According to r²SCAN+SOC, the (010) surface of Ta2W4Mo (Cm, #8) (4.5 Å film) (remark: doubtful: it includes the strain energy of another functional's geometry) has a surface energy of 3.22 J/m2. At the r²SCAN+SOC level, the (0001) surface of V4Mo3 (R-3m) (18.6 Å film) shows a surface energy of 3.15 J/m2. At the HSEsol+SOC level, the (100) surface of LuCu2Si2 (I4/mmm, #139) (7.7 Å film) (remark: doubtful: it includes the strain energy of another functional's geometry) shows a surface energy of 1.96 J/m2. According to DFT-PBEsol, the (10-10) surface of La3RhAl3Sn2 (P-62m, #189) (6.4 Å film) has a surface energy of 0.97 J/m2. At the rev-vdW-DF2 level, the (110) surface of ZrTiPd (P4/mmm, #123) (9.0 Å film) (remark: doubtful: it includes the strain energy of another functional's geometry) shows a surface energy of 1.98 J/m2. At the DFT (LDA) level, the (11-20) surface of Ti (R-3m, #166) (7.2 Å film) (remark: doubtful: it includes the strain energy of another functional's geometry) shows a surface energy of 2.18 J/m2. As measured, Ti (phase not stated) has a mean surface energy of 1.7 J/m² (high temperature, printed temperature unit doubtful). According to DFT-PBEsol, the (100) surface of perovskite CaPbO3 (8.9 Å film) has a surface energy of 1.05 J/m2. According to MACE-MPA-0 (machine-learned potential), the (010) surface of V9Cu (Cmmm, #65) (4.0 Å film) has a surface energy of 2.20 J/m2. At the MACE-MPA-0 (machine-learned potential) level, the (11-20) surface of YSc2S3 (P-3m1, #164) (5.6 Å film) shows a surface energy of 0.87 J/m2. According to DFT-PBEsol, the (110) surface of Y5PtAu4 (P4/mmm, #123) (7.5 Å film) has a surface energy of 1.14 J/m2. At the hybrid DFT (HSE06) level, the (010) surface of MgF2 (Pbcn, #60) (5.6 Å film) shows a surface energy of 0.73 J/m2. According to vdW-DF-C09, the (001) surface of Ti3Ta2C4 (C2/m, #12) (19.6 Å film) (remark: doubtful: it includes the strain energy of another functional's geometry) has a surface energy of 3.15 J/m2. According to DFT-PBEsol, the (11-20) surface of CaCuSb (P63/mmc, #194) (4.4 Å film) has a surface energy of 0.92 J/m2. At the DFT (LDA) level, the (100) surface of CuSn2GaO4 (C2/m, #12) (5.6 Å film) (remark: doubtful: it includes the strain energy of another functional's geometry) shows a surface energy of 0.66 J/m2. At the DFT-PBEsol level, the (101) surface of Cr3Mn4 (I4/mmm, #139) (8.2 Å film) shows a surface energy of 3.55 J/m2. At the MS0 level, the (10-10) surface of MgCuSb (P63mc) (3.7 Å film) (remark: doubtful: it includes the strain energy of another functional's geometry) shows a surface energy of 0.87 J/m2. At the DFT-PBEsol level, the (001) surface of LaVO4 (I41/a, #88) (8.9 Å film) shows a surface energy of 0.66 J/m2. At the DFT-PBEsol level, the (110) surface of Rh2In5 (C2/m, #12) (11.1 Å film) shows a surface energy of 1.15 J/m2. According to PET-OMat-S (machine-learned potential), the (010) surface of Ca2PtAu (Amm2, #38) (5.8 Å film) has a surface energy of 0.80 J/m2. According to N12, the (001) surface of Pd4Ag (Immm, #71) (13.8 Å film) (remark: doubtful: it includes the strain energy of another functional's geometry) has a surface energy of 1.77 J/m2. At the DFT-PBEsol level, the (110) surface of rocksalt PbPo (13.9 Å film) shows a surface energy of 0.31 J/m2. According to WC, the (11-20) surface of KAsF6 (R-3m, #166) (7.5 Å film) has a surface energy of 0.08 J/m2. At the DFT (LDA) level, the (10-10) surface of Ca3STe2 (P63/mmc, #194) (11.0 Å film) (remark: doubtful: it includes the strain energy of another functional's geometry) shows a surface energy of 1.01 J/m2. At the DFT (r2SCAN) level, the (010) surface of ZrTiSiGe (Pm, #6) (16.6 Å film) shows a surface energy of 1.68 J/m2. At the DFT (LDA) level, the (010) surface of ScZr5N6 (C2/m, #12) (4.8 Å film) (remark: doubtful: it includes the strain energy of another functional's geometry) shows a surface energy of 3.41 J/m2. At the optB86b-vdW level, the (001) surface of RbSb (P212121, #19) (19.1 Å film) (remark: doubtful: it includes the strain energy of another functional's geometry) shows a surface energy of 0.24 J/m2. At the HISS level, the (101) surface of Ti5TaIn4 (P4/mmm, #123) (11.7 Å film) (remark: doubtful: it includes the strain energy of another functional's geometry) shows a surface energy of 2.00 J/m2. According to SevenNet-0 (machine-learned potential), the (100) surface of Y2ScGe2 (P4/mbm) (14.5 Å film) has a surface energy of 1.16 J/m2. At the PET-OMAD-S (machine-learned potential) level, the (101) surface of Hf4AlP (P4/mcc, #124) (4.1 Å film) shows a surface energy of 1.90 J/m2. According to MACE-MPA-0 (machine-learned potential), the (11-20) surface of BaYPt2P2 (P-3m1, #164) (6.2 Å film) has a surface energy of 1.02 J/m2. At the WC level, the (101) surface of Ag2Cu3 (P4/mmm) (8.3 Å film) (remark: doubtful: it includes the strain energy of another functional's geometry) shows a surface energy of 1.62 J/m2. According to DFT-PBEsol, the (100) surface of MnCoNi2 (I4/mmm) (3.5 Å film) has a surface energy of 2.54 J/m2.